SnSiO₄ (#3), Sb_Sn center (site 2 of 2), substituted fraction x = 1/6 by GGA-PBEsol → M_tot per cell 1 Bohr magnetons, highest spin moment of any atom 0.172 Bohr magnetons
Sc3InN4 (I4/mmm), C substituting for N (next to 2 In and 4 Sc), 6.25% C by r²SCAN (remark: doubtful) → M_tot per cell 0.219 Bohr magnetons, highest spin moment of any atom 0.050 Bohr magnetons
potassium phosphide (#194), V_P× center, supercell size: 24 atoms by GGA-PBE (remark: doubtful: the moment doesn't fit the electron count, so bands are partly filled on this k-mesh) → M_tot per cell 0.751 Bohr magnetons, highest spin moment of any atom 0.080 Bohr magnetons
HfSnSi₂O₈ (#119), B_Si center (site 1 of 2), 25% B substitution by WC → M_tot per cell 1 Bohr magnetons, highest spin moment of any atom 0.143 Bohr magnetons
Ga₂AlAs₃ (#156), V_Al× center, supercell size: 54 atoms by LDA (remark: doubtful) → M_tot per cell 0.500 Bohr magnetons, highest spin moment of any atom 0.111 Bohr magnetons
Zn₃PbSn₂P₆ (#115), V_P× center (site 3 of 3), supercell size: 24 atoms by GGA-PBE (remark: doubtful) → M_tot per cell 0.253 Bohr magnetons, highest spin moment of any atom 0.022 Bohr magnetons
Si₃GeO₈ (#5), Liᵢ× center, supercell size: 24 atoms by PBE+D3(BJ) → M_tot per cell 1 Bohr magnetons, highest spin moment of any atom 0.674 Bohr magnetons
BP, neutral B vacancy in a sheet, 32-atom cell by LDA → M_tot per cell 1.002 Bohr magnetons, highest spin moment of any atom 0.234 Bohr magnetons
MgZnAl₄S₈ (#119), Ni_Al center, substituted fraction x = 1/8 by GGA-PBEsol → M_tot per cell 1 Bohr magnetons, highest spin moment of any atom 0.610 Bohr magnetons
Sn₂S₃Se (#156), As_S center (site 3 of 3), substituted fraction x = 1/12 by LDA (remark: doubtful) → M_tot per cell 0.008 Bohr magnetons, highest spin moment of any atom 0.001 Bohr magnetons
orthorhombic ruthenium ditelluride, Ta_Ru center, substituted fraction x = 1/8 by GGA-PBE (remark: doubtful) → M_tot per cell 0.211 Bohr magnetons, highest spin moment of any atom 0.055 Bohr magnetons
Al5InN6 (P2/m), neutral Al vacancy (site 3 of 3), 24-atom cell by LAK (remark: doubtful) → M_tot per cell 3 Bohr magnetons
orthorhombic SiS2 (Ibam), Al substituting for Si, 1 in 16 by r2SCAN+D3(BJ) (remark: doubtful) → M_tot per cell 0.154 Bohr magnetons, highest spin moment of any atom 0.014 Bohr magnetons
InAlN₂ (#166), V_In× center, -0.5% biaxial strain in the (0001) plane of the ordered structure, 28-atom supercell by PBE+D3(BJ) (remark: doubtful: the moment doesn't fit the electron count, so bands are partly filled on this k-mesh) → M_tot per cell 0.665 Bohr magnetons, highest spin moment of any atom 0.044 Bohr magnetons
ScAlN₂ (#31), V_Sc× center, supercell size: 32 atoms by r²SCAN → M_tot per cell 3 Bohr magnetons, highest spin moment of any atom 0.542 Bohr magnetons
Zn₂HfGeO₆ (#146), Nb_Ge center, substituted fraction x = 1/4 by GGA-PBEsol → M_tot per cell 0.924 Bohr magnetons
GeSi₁₁ (#25), V_Si× center (site 6 of 7), supercell size: 24 atoms by r²SCAN (remark: doubtful: the moment doesn't fit the electron count, so bands are partly filled on this k-mesh) → M_tot per cell 0.508 Bohr magnetons, highest spin moment of any atom 0.055 Bohr magnetons
europium hexaboride (#221), Bᵢ× center, supercell size: 28 atoms by r2SCAN+D4 → M_tot per cell 27.39 Bohr magnetons, highest spin moment of any atom 6.635 Bohr magnetons
O3-NaRhO2 (R-3m), Pt substituting for Rh, under +0.75% of biaxial strain in the (0001) plane, 1 in 7 by r2SCAN+rVV10 → M_tot per cell 1 Bohr magnetons, highest spin moment of any atom 0.554 Bohr magnetons
BiSbTe₃ (#160), V_Bi× center, supercell size: 35 atoms by PBE+D3 (remark: doubtful) → M_tot per cell 0.000 Bohr magnetons, highest spin moment of any atom 0.000 Bohr magnetons
TiSnSe₄ (#156), Cl_Se center (site 3 of 4), substituted fraction x = 1/16 by HSE06 (remark: doubtful) → M_tot per cell 0.499 Bohr magnetons, highest spin moment of any atom 0.176 Bohr magnetons
EuPbTe₂ (#166), Pb_Eu× center, supercell size: 28 atoms by GGA-PBE → M_tot per cell 42 Bohr magnetons, highest spin moment of any atom 6.634 Bohr magnetons
Al₄P₂AsSb (#111), V_As× center, supercell size: 32 atoms by GGA-PBE (remark: doubtful) → M_tot per cell 0.255 Bohr magnetons, highest spin moment of any atom 0.007 Bohr magnetons
cubic calcium fluoride, Cuᵢ× center, supercell size: 24 atoms by GGA-PBE → M_tot per cell 1 Bohr magnetons, highest spin moment of any atom 0.403 Bohr magnetons
Na₂NiO₂ (#164), V_O× center, supercell size: 35 atoms by GGA-PBEsol (remark: doubtful: the moment doesn't fit the electron count, so bands are partly filled on this k-mesh) → M_tot per cell 9.225 Bohr magnetons, highest spin moment of any atom 1.393 Bohr magnetons
GeTiO₃, Al_Ge center in a sheet, substituted fraction x = 1/6 by LDA → M_tot per cell 0.996 Bohr magnetons, highest spin moment of any atom 0.121 Bohr magnetons
silicon carbide (#119), In_Si center, -1.2% (001) epitaxial strain, dopant fraction 1/16 by LDA (remark: doubtful) → M_tot per cell 0.250 Bohr magnetons, highest spin moment of any atom 0.011 Bohr magnetons
2H-molybdenum disulfide, V_Mo× center, supercell size: 24 atoms by PBE+D3(BJ) (remark: doubtful: the moment doesn't fit the electron count, so bands are partly filled on this k-mesh) → M_tot per cell 1.836 Bohr magnetons, highest spin moment of any atom 0.244 Bohr magnetons
CaFCl (Pmmn), Se substituting for Cl, under +1.2% of biaxial strain in the (100) plane, 12.5% Se by GGA-PBE → M_tot per cell 1 Bohr magnetons, highest spin moment of any atom 0.487 Bohr magnetons
TiCo₄Al (#216), Pb_Al center, substituted fraction x = 1/4 by GGA-PBEsol (remark: doubtful) → M_tot per cell 6.082 Bohr magnetons
In₂GaAlN₄ (#6), Mg_Al center, substituted fraction x = 1/4 by GGA-PBE (remark: doubtful) → M_tot per cell 0.290 Bohr magnetons, highest spin moment of any atom 0.028 Bohr magnetons
Pt₄SSe₇, Sb_Pt center (site 1 of 3) in a sheet, substituted fraction x = 1/8 by r2SCAN+rVV10 (remark: doubtful) → M_tot per cell 1 Bohr magnetons